In<sub>2</sub>Ir<sub>3</sub>CoZr<sub>2</sub> [C222], (010)-plane biaxial strain: +2% / r2SCAN / DOS within ~0.2 eV of E<sub>F</sub>: 0.377 states/eV per atom / E(ε) − E(0): 9.805 meV/atom / average in-plane stress (tensile positive): 4.315 GPa
AlW<sub>2</sub> [P-3m1] / BEEF-vdW / DOS within ~0.2 eV of E<sub>F</sub>: 0.534 states/eV per atom / average electron speed at the Fermi level: 5.661 10⁵ m/s / ħω_p (directional average): 5.901 eV / ħω_p,ab: 6.158 eV / intraband plasma energy for polarisation parallel to the c axis: 5.350 eV / directionally averaged resistivity–mean free path product: 9.392 10⁻¹⁶ Ω m²
AlCo<sub>2</sub>FeC [P4/mmm], (100)-plane biaxial strain: -2% / LDA / DOS within ~0.2 eV of E<sub>F</sub>: 0.983 states/eV per atom / largest local magnetic moment (spin contribution): 0.021 μB
AuCa<sub>4</sub> [Pm-3m] / HSE06 / DOS within ~0.2 eV of E<sub>F</sub>: 0.946 states/eV per atom
AlPt<sub>3</sub>Zr<sub>2</sub> [R-3m] / PBEsol / DOS within ~0.2 eV of E<sub>F</sub>: 1.082 states/eV per atom / shear modulus (VRH average): 81.97 GPa / E<sub>VRH</sub>: 217.0 GPa / elastic modulus C<sub>11</sub>: 391.0 GPa / elastic modulus C<sub>12</sub>: 127.1 GPa / elastic modulus C<sub>13</sub>: 114.1 GPa
B2 AlY / rSCAN / DOS within ~0.2 eV of E<sub>F</sub>: 0.329 states/eV per atom / average electron speed at the Fermi level: 6.003 10⁵ m/s
Al<sub>2</sub>Ti<sub>3</sub>Hf [P-3m1] / PBEsol+SOC / DOS within ~0.2 eV of E<sub>F</sub>: 1.034 states/eV per atom
CoSi [Pnma], +1% uniaxial strain along [010], other dimensions held / HSE06 / DOS within ~0.2 eV of E<sub>F</sub>: 0.180 states/eV per atom
Cu3Sn [P63/mmc], +1.5% shear strain between [1-100] and [11-20] / PBEsol (remark: doubtful) / DOS within ~0.2 eV of E<sub>F</sub>: 0.286 states/eV per atom
Zn<sub>2</sub>AuBaSi [I4mm] / LDA / DOS within ~0.2 eV of E<sub>F</sub>: 0.354 states/eV per atom
VB<sub>2</sub> [R-3m], ε_[0001] = -0.8%, uniaxial / r2SCAN / DOS within ~0.2 eV of E<sub>F</sub>: 0.179 states/eV per atom / E(ε) − E(0): 0.994 meV/atom / uniaxial stress σ (positive in tension): -4.934 GPa
Ti<sub>2</sub>BTe [R-3m] / LDA (VWN) / DOS within ~0.2 eV of E<sub>F</sub>: 0.667 states/eV per atom / average electron speed at the Fermi level: 3.243 10⁵ m/s
TiSc<sub>2</sub>N [Immm] / HSE06 / DOS within ~0.2 eV of E<sub>F</sub>: 0.442 states/eV per atom / average electron speed at the Fermi level: 3.806 10⁵ m/s
LaPtGe<sub>2</sub>Al [I4mm] / OFR2 / DOS within ~0.2 eV of E<sub>F</sub>: 0.379 states/eV per atom
AgCuScY [F-43m], keeping the YScAuAg lattice / optB88-vdW / DOS within ~0.2 eV of E<sub>F</sub>: 0.711 states/eV per atom / average electron speed at the Fermi level: 4.336 10⁵ m/s
Au<sub>2</sub>Nb<sub>5</sub>Ta<sub>3</sub> [Amm2] / r2SCAN / DOS within ~0.2 eV of E<sub>F</sub>: 0.892 states/eV per atom
GaHf<sub>2</sub>C [R-3m], keeping the Ti<sub>2</sub>GaC lattice / HSE06 / DOS within ~0.2 eV of E<sub>F</sub>: 0.253 states/eV per atom / average electron speed at the Fermi level: 6.122 10⁵ m/s
CaLaSi<sub>4</sub> [P6/mmm] / LDA / DOS within ~0.2 eV of E<sub>F</sub>: 0.488 states/eV per atom
Au<sub>4</sub>BC [P4/mmm] / OFR2 / DOS within ~0.2 eV of E<sub>F</sub>: 0.552 states/eV per atom
PdBaGe<sub>3</sub> [I4mm], ε_[110] = -3%, uniaxial / optB88-vdW / DOS within ~0.2 eV of E<sub>F</sub>: 0.405 states/eV per atom / E(ε) − E(0): 5.300 meV/atom / uniaxial stress σ (positive in tension): -2.549 GPa
Au2HgGeTe4 [I-42m] / PBEsol / DOS within ~0.2 eV of E<sub>F</sub>: 0.170 states/eV per atom / shear modulus (VRH average): 14.54 GPa / E<sub>VRH</sub>: 39.95 GPa / elastic modulus C<sub>11</sub>: 66.25 GPa / elastic modulus C<sub>12</sub>: 46.79 GPa / elastic modulus C<sub>13</sub>: 47.67 GPa
SnTaZrS<sub>6</sub> [P3m1], P = 1 GPa / TM / DOS within ~0.2 eV of E<sub>F</sub>: 0.285 states/eV per atom
TaHf<sub>2</sub>Se<sub>4</sub>Te<sub>2</sub> [P3m1], ε_[1-100] = -1%, uniaxial / HSEsol+SOC / DOS within ~0.2 eV of E<sub>F</sub>: 0.304 states/eV per atom
AlBiS2 [P2/c] / PBEsol / DOS within ~0.2 eV of E<sub>F</sub>: 0.121 states/eV per atom
Cu<sub>2</sub>YGeSi [I4mm] / PBEsol / DOS within ~0.2 eV of E<sub>F</sub>: 0.232 states/eV per atom / shear modulus (VRH average): 70.25 GPa / E<sub>VRH</sub>: 176.7 GPa / elastic modulus C<sub>11</sub>: 208.6 GPa / elastic modulus C<sub>12</sub>: 57.05 GPa / elastic modulus C<sub>13</sub>: 90.04 GPa
PdIn [P63/mmc], on the lattice of AuIn / r2SCAN / DOS within ~0.2 eV of E<sub>F</sub>: 0.360 states/eV per atom / average electron speed at the Fermi level: 8.845 10⁵ m/s
TiSn<sub>3</sub>S<sub>2</sub>Se<sub>3</sub> [P3m1] / r2SCAN / DOS within ~0.2 eV of E<sub>F</sub>: 0.338 states/eV per atom
SnZr<sub>5</sub> [Cmmm] / PBEsol (remark: doubtful: the average over energy may be far from the value at the Fermi level itself, and can even change the other way) / DOS within ~0.2 eV of E<sub>F</sub>: 1.093 states/eV per atom
AlGa<sub>2</sub>Ir<sub>3</sub> [P4/mmm], (001)-plane biaxial strain: -0.75% / HSE06 (remark: doubtful: the average over energy may be far from the value at the Fermi level itself, and can even change the other way) / DOS within ~0.2 eV of E<sub>F</sub>: 0.229 states/eV per atom
ZnSrBaSi [R3m], keeping the BaSrZnAl lattice / r2SCAN+D3(BJ) / DOS within ~0.2 eV of E<sub>F</sub>: 0.421 states/eV per atom / average electron speed at the Fermi level: 2.377 10⁵ m/s
TiNbCoSi2 [I-4m2] / HSE06 / DOS within ~0.2 eV of E<sub>F</sub>: 0.442 states/eV per atom / electron spin polarization in an energy window around E<sub>F</sub>: 28.52 % / largest local magnetic moment (spin contribution): 1.931 μB
CaF2-type NiSi<sub>2</sub> / OFR2 / DOS within ~0.2 eV of E<sub>F</sub>: 0.289 states/eV per atom / average electron speed at the Fermi level: 6.566 10⁵ m/s